Simulation summary

Crystal  Symmetry  Method  Mean bond length at the N site for 6-fold coordination [Å]  Mean bond length at the C site for 6-fold coordination [Å]
Ti8Si2CN3  Cm  r²SCAN  2.117  2.134